DFT-r2SCAN predicts that CuCa₃Sr (space group Pm3̄m, no. 221) has an imaginary part of the dielectric constant due to interband transitions at 3 eV of 2.3 and an imaginary part of the dielectric constant due to interband transitions at 5 eV of 2.5.
r²SCAN + SOC predicts that MgBaGeS₄ (space group Fdd2, no. 43) has a spin-splitting energy ΔE (VB) of 0.00 meV and a conduction-band spin splitting Δ_c of 0.00 meV.
DFT-r2SCAN gives Sc₂Sr₂O₅ (space group C2/m, no. 12) an electron DOS effective mass of 1.5 m₀, a conduction band effective density of states N_c at 300 K of 4.6e+19 cm⁻³, an energy of the next conduction band above the lowest one of 1.13 eV, a hole mass of 1.7 m₀, a hole density-of-states effective mass of 2.7 m₀ and an effective density of states in the valence band at 300 K of 1.1e+20 cm⁻³.
r²SCAN+rVV10 gives Ge₅Te₄Se (space group I4/mmm, no. 139) a mean Bader atomic volume of germanium of 19.7 Å3, a mean Bader atomic volume of tellurium of 31.8 Å3 and a mean Bader atomic volume of selenium of 28.3 Å3.
r²SCAN+rVV10 gives HgH (space group Fddd, no. 70) a mean Bader atomic volume of mercury of 30.8 Å3 and a mean Bader atomic volume of hydrogen of 9.7 Å3.
DFT-r2SCAN predicts that wurtzite-derived Mg₂SbN₃ (space group Cmc2₁, no. 36) has a Mg-site V_zz of 1.14 ×10²¹ V/m², an electric field gradient asymmetry η at the magnesium nucleus of 0.67, a modulus of the magnesium nuclear quadrupole coupling e²Qq/h of 5.47 MHz, a highest NQR transition frequency for Mg of 1.53 MHz, a Sb-site V_zz of -16.1 ×10²¹ V/m² and an electric field gradient asymmetry η at the antimony nucleus of 0.75.
DFT-r2SCAN predicts that MnZr₅As₃ (space group P6₃/mcm, no. 193) has a formation energy from the elements of -0.82 eV atom⁻¹.
r²SCAN shifted to the HSE06 gap + SOC predicts that Tl3BiI4Br2 (space group C2) has a refractive index (589 nm, 20° from c) of 2.87, a refractive index at 589 nm for light polarized at 39° to a of 2.99 and a refractive index along the b axis at 589 nm of 3.04.
r²SCAN+rVV10 gives PaOICl (space group R3m, no. 160) a shear modulus of 21.8 GPa, a Young's modulus of 56.7 GPa, a Poisson's ratio (μ) of 0.30, a density of 7.01 g/cm³, an inverse volume compressibility of 30.8 GPa and a Ranganathan–Ostoja-Starzewski anisotropy index of 5.5.
r²SCAN+U gives cubic MoNiSr₂O₆ a net spin moment of 0.00 μB/atom.
DFT-r2SCAN gives Mg₂CuBaS₄ (space group Cmcm, no. 63) an average interband ε₂ between 800 and 2500 nm of 3.6.
DFT-r2SCAN predicts that Zn₂₃Zr₆Si (space group Fm3̄m, no. 225) has a perceptual lightness L* of 78, an a* value of 1, a colour coordinate b* of 1 and a C* of 1.
DFT-r2SCAN predicts that Rh₂YB₂ (space group Fddd, no. 70) has a shear modulus of 45.5 GPa, a Young's modulus of 126 GPa, a Poisson's ratio (μ) of 0.39, a density of 7.37 g/cm³, an inverse volume compressibility of 185 GPa and a Ranganathan–Ostoja-Starzewski anisotropy index of 1.9.
DFT-HSE06 predicts that Na3LiBi2O6 (space group C2/m) has a computed direct band gap of 0.90 eV and a bandgap calculated with spin–orbit coupling (SOC) of 0.86 eV.
DFT-r2SCAN predicts that Mg₇Y₃ (space group C2/m, no. 12) has an elastic constant C44 of 19.7 GPa, an elastic constant C55 of 32.3 GPa, an elastic constant C66 of 38.2 GPa, an elastic constant C15 of 19.0 GPa, an elastic constant C25 of -8.1 GPa and an elastic constant C35 of -10.8 GPa.
DFT-r2SCAN predicts that MgInGa4 (space group Immm) has an imaginary part of the dielectric constant due to interband transitions at 0.5 eV of 61, an imaginary part of the dielectric constant due to interband transitions at 0.75 eV of 64, an imaginary part of the dielectric constant due to interband transitions at 1 eV of 55, an imaginary part of the dielectric constant due to interband transitions at 1.25 eV of 52, an imaginary part of the dielectric constant due to interband transitions at 1.5 eV of 44 and an imaginary part of the dielectric constant due to interband transitions at 2 eV of 33.